First-principles data

| compound | system | theory | remark | result |
|---|---|---|---|---|
| gas-phase reaction BCl3 → BCl2 + Cl | - | ωB97M-V//PBE0-D3(BJ) | not checked against measurements | heat of reaction, ΔH, at 298 K 503.8 kJ mol⁻¹ |
| amorphous SiO2 film surface with an areal OH density of 4.1/nm² | reaction Ru(PhEt)(Et-chd) → Ru(PhEt)* + Et-chd (Ru(PhEt)(Et-chd) = (1-ethyl-1,4-cyclohexadiene)(ethylbenzene)ruthenium) at a full inhibitor layer of acetic acid (bound by AcOH + OH* → C2H3O2* + H2O; 3.4 per nm²), less one molecule per cell,, 1.45 nm² periodic slab model | r²SCAN+rVV10 | not checked against measurements; from a constrained structure, not a true saddle; one patch of a glass that a learned potential made; the constraint may raise the top; the slab has a lower form; the true top may be higher | transition-state energy relative to the separated reactants 1.77 eV; TS energy on the inhibited surface relative to that on the uninhibited surface, each at its best site 1.47 eV |
| amorphous In-Ga-Zn oxide (In:Ga:Zn = 3:1:2) | O atom (bonded to 1 In, 1 Ga and 2 Zn; 2.70 Å from the defect) at interstitial H (charge -1; as H on metal; nearest metals Zn at 1.7 Å, In at 1.9 Å, In at 2.8 Å, Zn at 3.0 Å and Zn at 3.2 Å) | HSE06 on r²SCAN geometries | such values missed their lab check; a learned potential made the glass; usually not the lowest form at this charge; includes a lasting rearrangement of the glass | ¹⁷O QCC (C_Q) -2.33 MHz |
| 4H-SiC (P63mc) with In on 2.78% of the C sites (1.3×10²¹ cm⁻³) | periodic array of neutral dopants, site beside 4 Si (hexagonal), at the undoped r2SCAN lattice, site symmetry 3m, no spin-orbit coupling | HSE06 on r²SCAN geometries | not checked against measurements; another form is close in energy, and other methods may prefer it; one dopant per cell can't show mixed charge states | number of mobile carriers per dopant in the bands of the host 0.00 |
| β-Si3N4(0001) with 6.0 × 10¹⁴ NH2/cm² and 6.0 × 10¹⁴ NH/cm² | etch step (*N)2SiF2 + HCOOH(g) → (*N)SiF2(OCHO) + *NH (HCOOH breaking the Si-N back bond; once the site has reacted with 1 HF; the site also has a dative bond to *NH2), lateral cell size: 1.50 nm² | r²SCAN+rVV10 | this method missed its lab check on barriers; other bonds change too | activation energy of the reverse reaction 3.21 eV |
| aluminum amidinate Al(iPr-amd)(CH3)2 on the NiAl (110) surface terminated by aluminum and nickel | iPr-amd: N,N'-diisopropylacetamidinate | rev-vdW-DF2 | - | ΔZPE_ads 0 eV; q_ads (Bader) -0.10 e; ΔΦ upon adsorption (1 adsorbate per 1.64 nm²) -0.11 eV; top harmonic vibrational frequency of the adsorbed species 3029 cm^-1 |
| freestanding (100)-oriented ZrO2 thin film 6 cation layers thick, cut from the ferroelectric orthorhombic Pca2_1 phase | polar axis: c, in-plane lattice: relaxed, reference area: as cut, adsorbates: none | r²SCAN+rVV10 | this method missed its lab check; the film left that phase as it relaxed, and what it became depends on the search | percentage change from bulk in the separation of cation layers 1 and 2 (labelled from the surface inwards, mean of upper and lower faces) -6.1 %; percentage change from bulk in the separation of cation layers 2 and 3 (labelled from the surface inwards, mean of upper and lower faces) 4.4 %; percentage change from bulk in the separation of cation layers 3 and 4 (labelled from the surface inwards, mean of upper and lower faces) -6.5 % |
| gaseous AlF2Cl | name: chlorodifluoroaluminium | ωB97M-V without VV10//ωB97X-D3(BJ) | not checked against measurements | orientationally averaged static electronic polarizability 5.16 Å³ |
| reaction Mo(CH2CHCH2)Cp(CO)2* → Mo(cyclo[CCHCHCHCH])(CH2CHCH2)(CO)2* + H* on Mo(111) | - | optB88-vdW//rev-vdW-DF2 | this method puts whole depositions too far uphill | surface reaction energy ΔE, each adsorbate in its own cell -1.10 eV |
| pristine Al(111) | recoil ejection of Al from the surface, kick along the outward normal to the Al atom, which has 9 Al-Al bonds to the surface and is outermost, 0.83 nm² cell at 0 K | r²SCAN | - | mean length of its Al-Al bonds to the surface (before the kick) 2.83 Å; q_Bader of the kicked Al (before the kick) 0.01 e; mean Bader charge ⟨q_Al⟩ of its bonding partners before the recoil 0.00 e |
| gaseous WF3 | name: tungsten trifluoride | ωB97M-V without VV10//ωB97X-D3(BJ) | a ground state's spin is unsure | electric dipole moment 0.00 D |
| SnH4 adsorbed on the hydroxylated α-Al2O3 (0001) surface (15.3 bridging OH nm⁻²) | undissociated, 0.73 molecules/nm² | r²SCAN+rVV10 | - | shortest nonbonded Sn···O distance between adsorbate Sn and surface O 3.02 Å; largest Sn-H bond length change upon adsorption 0.016 Å |
| FeI(CO)2⁻ + CO dissociation channel of gas-phase FeI(CO)3⁻ | - | ωB97M-V//ωB97X-D3(BJ) | not checked against measurements; the double hybrid and the other functionals disagree; a ground state's spin is unsure; spin-contaminated | E_diss at 0 K 1.25 eV |
| interstitial H in amorphous In-Zn oxide (In:Zn = 1:3) | - | HISS | a learned potential made the glass; not checked against measurements; some of its traps are shallow in r2SCAN, and may ionise in a larger cell | σ[ε(+1/-1)] over samples, each charge at its lowest-energy site 0.22 eV |
| gaseous BiPh3 | name: triphenylbismuth | ωB97M-V//ωB97X-D3(BJ) | the ion is at best metastable | Bi 6p character of the excess-electron orbital in the relaxed anion 48 %; C 2p character of the excess-electron orbital in the relaxed anion 35 %; C 2s character of the excess-electron orbital in the relaxed anion 9 %; fraction of the excess-electron orbital not spanned by the occupied free-atom shells at the anion equilibrium geometry 5 %; rms radius of the anion orbital holding the extra electron after geometry relaxation 2.7 Å |
| electron-impact fragmentation of ZrFCl3 gas into the cation ZrCl3⁺ and the atomic anion F⁻ | - | CCSD(T)//ωB97X-D3(BJ) | not checked against measurements | minimum energy thermochemically required for the reaction at 0 K 11.06 eV |